Compound  Symmetry  System  Functional  Remark  Result
RhCl(CO)2 adsorbed on Rh(111) with an H precoverage of 6.0 nm⁻²  -  simulation cell of 1.01 nm² in the surface plane  rev-vdW-DF2  -  q_ads (Bader) -0.49 e; ΔΦ (after minus before adsorption) 0.25 eV; ω_max of the adsorbate (harmonic) 1825 1/cm
DB_N + H (N back-bonded to 2 Ga and 1 Al) near the Al2O3/Al0.25Ga0.75N(0001) interface  -  d = 1.3 Å into Al0.25Ga0.75N, interface 2: N-polar Al0.25Ga0.75N(000-1)/Al2O3  DFT (r2SCAN)  one site in one model; a lower structure may be missing; not checked against measurements  binding energy (positive if bound) relative to interstitial H 5.0 Å into the Al0.25Ga0.75N (Fermi level at the VBM of Al0.25Ga0.75N) 2.24 eV; binding energy (positive if bound) relative to interstitial H 5.0 Å into the Al0.25Ga0.75N (Fermi level at mid-gap of Al0.25Ga0.75N) 3.28 eV; binding energy (positive if bound) relative to interstitial H 5.0 Å into the Al0.25Ga0.75N (Fermi level at the CBM of Al0.25Ga0.75N) 2.09 eV
free-standing ZrO2 slab (parent phase: polar orthorhombic Pca21, orientation: (111), cation layers: 5)  -  polar axis along c, 1×2 supercell, 1 O²⁻ transferred from the negative to the positive surface per 92 Å²  r²SCAN+rVV10  not checked against measurements  surface energy γ (mean of both faces) 1.51 J/m2; energy difference E − Em (m: bulk monoclinic P21/c phase) 467.2 meV per cation; polymorph energy of the bulk from which the slab was cut, measured from the monoclinic (P21/c) bulk 34.8 meV per cation; reaction energy per pair of charges placed on the surfaces, relative to the clean slab (negative if favourable) -0.856 eV; vacuum level of the positively polarized surface relative to the negatively polarized surface 0.29 eV; change in ionization potential relative to the bare film (from the bulk VBM, averaged over both surfaces) -0.20 eV
α-Al2O3  R-3c  Mo on Al's site  hybrid DFT (HSE06)  -  d_min(Mo–O), q = +3 1.81 angstrom; off-center distance of the Mo dopant, charge state +3 0.01 angstrom; d_min(Mo–O), q = +2 1.82 angstrom; off-center distance of the Mo dopant, charge state +2 0.04 angstrom; d_min(Mo–O), q = +1 1.95 angstrom; off-center distance of the Mo dopant, charge state +1 0.01 angstrom
clean TiN(100) surface  -  reaction WF6 → WF6* (between the inhibitors) at a full inhibitor layer of acetylacetone (enol) (bound by Hacac → C5H7O2* + ½ H2; 3.4 per nm²), less one molecule per cell,, lateral cell area: 1.78 nm²  optB88-vdW//r²SCAN+rVV10  not checked against measurements; the top may be a constrained point on the way into the layer  transition-state energy referenced to the reactants at infinite separation -0.82 eV
amorphous Ga-Zn oxide (Ga:Zn = 1:5)  -  Zn atom (bonded to 4 O; 3.22 Å from the defect) at interstitial H (charge -1; as H on metal; nearest metals Zn at 1.6 Å, Zn at 1.8 Å, Zn at 2.6 Å, Ga at 2.9 Å and Zn at 3.2 Å)  HSE06 on r²SCAN geometries  such values missed their lab check; a learned potential made the glass; usually not the lowest form at this charge  C_Q(⁶⁷Zn) -19.9 MHz
initially clean Cu(110) after adsorption of 11.2 F atoms per nm²  -  reaction HF(g) → F(surface) + 1/2 H2(g), lateral cell area of 0.72 nm²  r²SCAN+rVV10  this method missed its lab check; a rebuilt layer, which a real surface needn't reach  mean reaction energy between zero coverage and this coverage -0.32 eV
clean W(110) surface  -  etch step O3(g) → 3 O (each on 3 W) (O3 breaking its O-O bond), lateral cell area of 1.13 nm²  RPBE//r²SCAN+rVV10  not checked against measurements  product energy with respect to the separated reactants -12.55 eV
Si vacancy with added H near the interface of HfO2/SiO2 on Si0.75Ge0.25(001) strained to Si  -  3.1 Å into Si0.75Ge0.25 from interface 1 (top (001) face of Si0.75Ge0.25, in contact with SiO2)  hybrid DFT (HSE06)  one site in one model  total spin magnetization in charge state -3 0.00 μB; d_min of the H atom (bond to Si, q = -3) 1.489 angstrom; IAO charge on the hydrogen atom (q = -3) -0.08 e
a-Al2O3/a-InGaZn4O7 interface with a nearby oxygen vacancy  -  5.0 Å deep in the a-InGaZn4O7 layer measured from interface 1, bonded to 1 Ga and 3 Zn  hybrid DFT (HSE06)  one site in one model; a metastable level; includes a wider rearrangement of the stack; this method missed its lab check; includes rebonding  charge transition level above the a-InGaZn4O7 VBM for +1 → 0, at the fixed geometry of the initial charge state 2.44 eV; structural relaxation energy after vertical charging, q = +1 to q = 0 1.24 eV; charge transition level above the a-InGaZn4O7 VBM for 0 → +1, at the fixed geometry of the initial charge state 0.07 eV; structural relaxation energy after vertical charging, q = 0 to q = +1 1.13 eV; ΔQ (+1/0) 9.1 amu^½ Å
monolayer SnSe2 on a polar monolayer of CuInP2Se6  -  √3×√3 on 1×1 cells, rotated by 30°, the polar layer strained to fit, the polar layer's dipole away from SnSe2, which lies on its side without the Cu  r²SCAN+rVV10  not checked against measurements  calculated band gap 1.03 eV
O3 adsorbed on bare β-Mo2N(001)  -  coverage 0.69 per nm², reacted: split into 3 × O (on Mo), 2 O-O bonds opened  r²SCAN+rVV10  this method missed its lab check; the surface is metastable, as it has a lower form; other products may be lower  reactive adsorption energy relative to the gas-phase molecule (negative = exothermic) -11.73 eV
amorphous In-Ga mixed oxide with a molar In-to-Ga ratio of 1:2  -  Ga atom (bonded to 4 O; 3.99 Å from the defect) at an O vacancy (charge 0; the missing O was bonded to 2 In and 2 Ga; nearest metals Ga at 1.5 Å, In at 1.9 Å, In at 2.3 Å, Ga at 2.5 Å and Ga at 3.4 Å)  DFT (r2SCAN)  not checked against measurements; a learned potential made the glass; with the core hole its sign may differ  initial-state contribution to the Ga 1s binding energy shift from the average over Ga atoms in the defect-free film -0.03 eV; initial-state contribution to the Ga 1s binding energy shift, referenced to the same atom with no defect present 0.10 eV
gaseous CF3CH2  -  name: 2,2,2-trifluoroethyl radical  PBE0-D3(BJ)//ωB97X-D3(BJ)  not checked against measurements  vertical IP 10.82 eV; first adiabatic ionization energy (cation relaxes to a rearranged structure) 8.95 eV; EA_vert 0.86 eV; negative-ion vertical detachment energy 1.93 eV
oxygen vacancy in amorphous InGaZnO4 (cooling rate 3 K/ps)  -  168-atom model no. 7  HISS  a learned potential made the glass; not checked against measurements  percolation threshold energy for long-range hopping above the most stable site, charge state +2 1.73 eV
hexacoordinate site on the (100) face of ScF3  -  top Sc atom (originally bonded to 6 F) carrying 1 Cl (the surface has 1 F fewer), lateral cell area of 1.62 nm²  r²SCAN+rVV10  -  atomic charge of Sc from Bader analysis 2.25 e; outward relaxation of the Sc atom -0.30 angstrom; shortest Sc–surface bond length 2.02 angstrom; no. of Sc-surface bonds left 5
gas-phase reaction SeCl(OtBu) → SeCl + OtBu  -  -  ωB97M(2)//PBE0-D3(BJ)  not checked against measurements  ΔH_diss(298 K) of the bond 244.8 kJ/mol
the gas-phase reaction ZnMe(CH2tBu) → ZnMe + CH2tBu  -  -  CCSD(T)//PBE0-D3(BJ)  the same calculation in ωB97M-V missed its lab check  ΔH_diss(298 K) of the bond 312.3 kJ/mol
P_S–V_S complex with both defects in the same S plane of free-standing monolayer 2H-WS2  -  -  hybrid DFT (HSE06)  such sites, shapes and spins missed their lab check  total spin magnetisation (q = +1) 0.0 μB; shortest P–W bond length, charge state +1 2.38 angstrom; QB(P) at q = +1 -0.53 e; total spin magnetisation (q = 0) 1 μB; shortest P–W bond length, charge state 0 2.40 angstrom; QB(P) at q = 0 -0.54 e
the gas-phase ion-pair formation e⁻ + RuClBr3 → RuBr3⁺ + Cl⁻ + e⁻  -  -  B2GP-PLYP-D3(BJ)//ωB97X-D3(BJ)  not checked against measurements; a ground state's spin is unsure  minimum energy thermochemically required for the reaction at 0 K 8.14 eV
gaseous AgF2  -  name: silver difluoride  ωB97M-V//ωB97X-D3(BJ)  not checked against measurements  EA_vert 4.25 eV; adiabatic electron affinity EA_ad 4.51 eV; negative-ion vertical detachment energy 4.80 eV
the reaction SiHI3* → SiI3* + H* on Si-terminated tetragonal WSi2(112)  -  -  optB88-vdW//rev-vdW-DF2  the same calculation in rev-vdW-DF2 missed its lab check; further bonds break past the saddle  transition-state energy referenced to the vapour-phase reactant -0.58 eV
amorphous SiBCN with 8% H (modelled as Si28B24N54C8H10)  -  reaction Si-N + NH3 → Si-NH2 + H-N of one molecule with one Si-N bond, at one 1.67 Å bond picked as typical, with the attacked Si bonded to 3 N and 1 C, and the leaving N to 3 Si at angles of 124° and 140° to the bond  r²SCAN on r²SCAN+rVV10 geometries  not checked against measurements; the glass is a bond-switching model; this glass's gap and easiest reactions may be those of defects  E(pre-reaction complex) − E(empty glass) − E(free molecule) 2.99 eV
gaseous MoCl2(NCMe)  -  name: (acetonitrile)dichloromolybdenum  ωB97M-V//ωB97X-D3(BJ)  -  ground-state spin multiplicity (2S + 1) 3
t-Hf0.5Zr0.5O2:Al (P42/nmc) with 12.5% Al on the cation sublattice and 3.12% charge-compensating V_O on the O sublattice  -  epitaxially strained to the (111) plane of the polar phase at 0% biaxial strain, in its own lowest-energy orientation, single Hf14Zr14Al4O62 SQS  r²SCAN+rVV10  not checked against measurements; the tetragonal cell is distorted, and is tetragonal only on average  average high-frequency dielectric constant ε∞ 4.68
wurtzite-structure GaN with 16.7% of its cation sites occupied by Y  -  σ = 0, single SQS configuration, Ga40Y8N48  DFT-LDA  not checked against measurements  kt² 5.9 %
gas-phase dissociative electron attachment e⁻ + ZnEtBr → ZnBr + C2H5⁻  -  -  CCSD(T)//ωB97X-D3(BJ)  not checked against measurements  minimum energy thermochemically required for the reaction at 0 K 3.26 eV
Ge_Al in the surface plane of γ-TiAl(110) (Al termination)  -  planes indexed using the cell with four atoms  rev-vdW-DF2  -  vertical offset of Ge above the highest atoms of the clean substrate -0.16 angstrom; displacement Δr of Ge from its nominal lattice site 0.16 angstrom; nearest Ge–Al separation 2.63 angstrom; nearest Ge–Ti separation 2.71 angstrom; Bader net atomic charge Q(Ge) -1.37 e; maximum atomic displacement d_max in the host 0.05 angstrom
TaCl5 + HI → TaCl4I + HCl TS (protolysis, gas phase)  -  reaction path with spin multiplicity 1  ωB97X-D3(BJ)  -  Ta-Cl distance (breaking bond) 2.53 angstrom; bond order (Mayer) of the Ta–Cl bond undergoing cleavage 0.66; H-I distance (breaking bond) 1.82 angstrom; bond order (Mayer) of the H–I bond undergoing cleavage 0.55; incipient Ta–I bond distance 2.91 angstrom; Mayer bond order of the forming Ta-I bond 0.61
Si2CN4  Aea2  interstitial Cl  r²SCAN with HSE06 band edges  a lower state may be missing  most positive stable charge state 1 e; minimum stable charge q_min -1 e
bare NiAl(110)  -  C atom (bonded to 3 H and N; one of 6 alike) of intact adsorbed SiH(NMe2)3, coverage 1.08 per nm²  r²SCAN ΔSCF on r²SCAN+rVV10 geometries  not checked against measurements; at best metastable, as a reacted form is lower  initial-state part of the C 1s shift (relative to C bonded to 3 H and N in gaseous SiH(NMe2)3, after adding the adsorbate-free surface's work function) 2.04 eV
N vacancy near the interface, SiO2 on Si3N4  -  distance to interface 1 = 3.1 Å, in a-Si3N4, Si coordination number 3  hybrid DFT (HSE06)  one site in one model; a metastable level; the glass itself may hold the carrier; this method missed its lab check; includes rebonding  charge transition level above the a-Si3N4 VBM for +2 → +1, at the fixed geometry of the initial charge state 2.63 eV; structural relaxation energy after vertical charging, q = +2 to q = +1 2.42 eV; ΔQ (+2/+1) 7.2 amu^½ Å